Calculated properties

According to PBEsol+DMFT, MgCu2-type HfMo2 has a highest long-lived on-site d-electron moment in the paramagnetic (PM) phase of 0.000 μ_B, a maximum instantaneous local moment of a d shell of 1.759 μ_B and a mass enhancement m*/m of 1.067.
At the PBEsol+DMFT level, FeCu2Pt2Pd4 in Imm2 shows a highest long-lived on-site d-electron moment in the paramagnetic (PM) phase of 2.905 μ_B and a maximum instantaneous local moment of a d shell of 3.037 μ_B.